Simulation summary

Compound	Symmetry	Theory	Density of electronic states g(E) within roughly 0.4 eV on either side of the Fermi level [states/eV per atom]
trigonal NbMoN<sub>2</sub>	P-3m1, no. 164	DFT (PBE)	0.403